Computed values

- InGaZnO4 (P2/m), Al on Ga's site next to interstitial F, with its cations ordered, net spin 3 μB at charge +2 and 2 μB at charge +1: DD-r2SCAN (remark: the same atoms are lower as another defect; from an extrapolated curve; such barriers missed their lab check, and real ones can be far lower) classical e⁻ capture barrier (CCD curve crossing, q_initial = +2) 0.68 eV, Marcus activation energy for electron capture by the defect in charge state +2 0.85 eV, classical barrier for hole capture at charge state +1 (configuration-coordinate diagram) 0.06 eV, Marcus barrier for hole capture in charge state +1 0.08 eV
- Zn-S bond breaking by H3PO4(aq) in ZnS modeled as a Zn(OH)(H2O)2-SH cluster, 3 additional explicit water molecules, 1 M etchant, pathway in which the metal first binds the incoming group: LC-ωPBE-D3(BJ)/SMD//B3LYP-D4 (remark: this method missed its lab check; includes the metal's uptake of water; the metal may hold too few waters) free energy of the pre-reaction complex with respect to the isolated reactants at 25 °C -37.8 kJ mol⁻¹, activation free energy from the separated reactants to the first transition state (Zn–O bond formation) at 25 °C -20.9 kJ mol⁻¹, G(intermediate) − G(separated reactants) at 25 °C (bond intact, new non-aqua ligand on the metal) -59.0 kJ mol⁻¹, relative free energy of TS2 at 25 °C (Zn-S cleavage, separated reactants taken as zero) -0.1 kJ mol⁻¹, Gibbs free energy change from the separated reactants to the product complex at 25 °C -9.6 kJ mol⁻¹